First-principles data

* TaSiAs (space group P4/nmm): r²SCAN+rVV10 volumetric mass density 9.84 g/cm3, energy above the convex hull of competing phases -50 meV/atom, cohesive energy 5.98 eV atom⁻¹, DOS at the Fermi level 0.24 per eV per atom
* Th2Sn (space group No. 140): GGA-PBE volumetric mass density 10.34 g/cm3, energy above the convex hull of competing phases 5 meV/atom, cohesive energy 5.69 eV atom⁻¹, DOS at the Fermi level 0.78 per eV per atom
* KVN2 (space group No. 129): r²SCAN volumetric mass density 3.38 g/cm3, energy above the convex hull of competing phases 41 meV/atom, cohesive energy 4.68 eV atom⁻¹
* zirconium nitride fluoride (ZrNF) (space group No. 62): r²SCAN+D4 volumetric mass density 5.75 g/cm3, energy above the convex hull of competing phases 35 meV/atom
* thorium diantimonide (ThSb2) (space group No. 129): GGA-PBE volumetric mass density 8.83 g/cm3, energy above the convex hull of competing phases -54 meV/atom, cohesive energy 4.67 eV atom⁻¹, DOS at the Fermi level 0.40 per eV per atom
* Ag2HgI4 (space group I-4): r²SCAN volumetric mass density 5.74 g/cm3, cohesive energy 1.93 eV atom⁻¹; vs measured: density = 6.1 g/cm³ (298 K)
* YUO4 (space group No. 123): r²SCAN volumetric mass density 8.56 g/cm3, energy above the convex hull of competing phases 17 meV/atom, cohesive energy 7.26 eV atom⁻¹, DOS at the Fermi level 0.16 per eV per atom
* ZrSi2-type hafnium digermanide: r²SCAN volumetric mass density 10.08 g/cm3, energy above the convex hull of competing phases -20 meV/atom, cohesive energy 5.19 eV atom⁻¹, DOS at the Fermi level 0.27 per eV per atom
* LuRu3B2 (space group No. 191): r²SCAN volumetric mass density 10.75 g/cm3, energy above the convex hull of competing phases 27 meV/atom, cohesive energy 6.42 eV atom⁻¹, DOS at the Fermi level 0.57 per eV per atom
* LiAlSnO4 (space group No. 74): r²SCAN volumetric mass density 4.98 g/cm3, cohesive energy 5.22 eV atom⁻¹
* YZr3Si4 (space group No. 59): r²SCAN volumetric mass density 5.31 g/cm3, cohesive energy 5.90 eV atom⁻¹
* PdHf2Te2 (space group No. 139): r²SCAN volumetric mass density 9.91 g/cm3, energy above the convex hull of competing phases 215 meV/atom, cohesive energy 4.93 eV atom⁻¹, DOS at the Fermi level 0.53 per eV per atom